DFT results

With GGA-PBE, we obtain for In substituting for Cd (InCd) (4-fold site) in inverse spinel Cd2SnO4 (space group Imma) (1 out of 8) an a of 6.543 Å, a b of 6.593 Å, a unit-cell parameter c of 9.551 Å, an average of the 4 shortest interatomic distances from the doping site of 2.166 Å and a ΔV_atom/V_atom of 0.339 %.
Calculations on N substituting for O (NO) (3-fold site) in Rb2Al2As2O7 (space group Imm2) (N doping level: 7.14%) with r²SCAN yield a net spin magnetisation per cell of 1 Bohr magnetons.
Calculations on Ir2RhCo9 (space group P-62m) with RPBE yield a magnetic moment of 1.39 μB/atom.
Calculations on a neutral Sb monovacancy (VSb) in α-Sb2Te3 (supercell size: 35 atoms) with r2SCAN+D3(BJ) yield a calculated max. energy gap near EF of 0.552 eV and a calculated HOMO-LUMO energy gap ΔEHL of 0.000 eV. Experimentally, undoped Sb2Te3 (tetradymite, R-3m) has a band gap of 0.3 eV (298 K).